the reaction (CH3)2NNH2* → N(CH3)2* + NH2* on Ru(0001) precovered with 2.9 CH2CHCH2 per nm², 1.02 nm² cell
functional: RPBE//rev-vdW-DF2
ETS(covered) − ETS(clean), both relative to the gas phase: 1.26 eV